Compound	Case	Functional	Remark	Transition-state energy above the adsorbed reactants [eV]	Transition state energy E_TS referenced to the non-interacting reactants [eV]	ΔE‡_rev (adsorbed products → TS) [eV]
α-cristobalite SiO2(101) with 4.9 single silanols per nm²	reaction O-GaMe2* + tBuOH → O-GaMe(OtBu)* + CH4 (co-reactant's ligand exchange; following O-H* + GaMe3 → O-GaMe2* + CH4; the grafted Ga is bonded to one O and one OH of the surface), 1.63 nm² cell	r2SCAN+rVV10	this method missed its lab check on barriers	1.16	0.08	1.06